r2SCAN meta-GGA gives GaN (space group P63mc) (wurtzite structure, under a constant hydrostatic pressure of 8 GPa, in tension along [2-1-10], other stresses relaxed, stress and strain counted from the hydrostatic state) a min. Ga-N distance at max. stress (neighbors defined at zero strain) of 1.93 Å and a maximum Ga–N bond length at peak stress (bonds as defined in the unstrained crystal) of 2.07 Å.
PBE0-D3(BJ) predicts that gaseous Ga(iPr-fmd)3 (iPr-fmd: N,N'-diisopropylformamidinato) has a shortest Ga-N bond in the coordination sphere of the central atom of 2.053 Å, a longest center-to-ligand Ga-N distance of 2.102 Å, a partial charge on the central Ga from IAO population analysis of 0.86 e and a Bader charge of the central Ga atom of 1.85 e.
ωB97X-D3(BJ) predicts that gaseous Ga(NEtMe)3⁺ (doublet, cation of: tris(ethylmethylamido)gallium) has a shortest central atom–ligand distance d(Ga–N) of 1.789 Å, a longest Ga–N distance from the central atom to a ligand of 2.015 Å, a smallest angle between two Ga–N bonds at the same Ga atom of 104 ° and a max. bond angle N-Ga-N of 148 °.